Q: What does rev-vdW-DF2 give for the band of the torsion of OH bonded to Hf (one mode per cell) at the reacting site before the step Hf-O-H* + Zr(NMe2)4 → Hf-O-Zr(NMe2)3* + HNMe2 (earlier: HfCl4 binds at O-H and loses Cl as HCl, then H2O replaces the grafted group's Cl with OH, releasing HCl (three times)) on α-cristobalite SiO<sub>2</sub>(101) surface with 4.9 single silanol groups per nm² (in-plane cell area of 1.6 nm²) (remark: such values missed their lab check in r2SCAN+rVV10; less sure, as it couples to atoms that were held)?
A: The harmonic wavenumber is 419 cm-1.